Simulation summary

Calculations on an O atom (bonded to 1 In, 1 Ga and 1 Zn at 1.78 to 2.07 Å) in low-density a-InGaZnO4 model with ρ = 4.75 g·cm⁻³ (non-defective cell, melt-quench realization 3) with r2SCAN (remark: such values missed their lab check; a learned potential made the glass; the sign means little, as η is near 1) yield a C_Q(¹⁷O) of 4.74 MHz and a ηQ of 0.96.